When Hf8VMo (P2/m) (1 + 1 superlattice) is calculated with AM05 (remark: doubtful: it includes the strain energy of another functional's geometry), the formation energy from the elements is 0.1 eV atom⁻¹. We ran rev-vdW-DF2 on LiTlCl₄ (C2/m) and found that its mean Cl–neighbor distance (3 nearest neighbors) is 2.618 angstrom. When AgAlGaS₃Br (Pm) ((2,2) superlattice) is calculated with HSE06 hybrid DFT, the conduction-band effective mass is 0.28 m0. We ran DFT-LDA on Sc4CuAuZnAl (R3m) (1 + 1 superlattice) and found that its N(E) within ~0.4 eV of EF is 0.907 states/eV per atom. When HgCu₂SbS₄ (I4̄2m) is calculated with PET-MAD-S 1.6 (machine-learned potential), the formation energy from the elements is -0.2 eV atom⁻¹. We ran DFT (PBEsol) on Fe₄RbKSe₄ (P4/nmm) ((2,2) superlattice) and found that its ρ_calc is 5.428 g/cm^3, its average nearest-neighbour interatomic distance is 2.628 angstrom, its lattice constant a is 3.697 angstrom, its c-axis length is 29.72 angstrom, its mean K–neighbor distance (20 nearest neighbors) is 3.701 angstrom and its mean Rb–neighbor distance (20 nearest neighbors) is 3.788 angstrom. We ran DFT (PBEsol) on Nd2InAl (P4/mmm) and found that its highest spin magnetic moment among all atomic sites is 3.127 μ_B, its N(E) within ~0.4 eV of EF is 3.088 states/eV per atom and its spin polarization near EF is 76.69 %. When CdHgAs₂P₂ (C2) ((1,1) superlattice) is calculated with DFT (PBEsol), the V/N is 23 A^3/atom.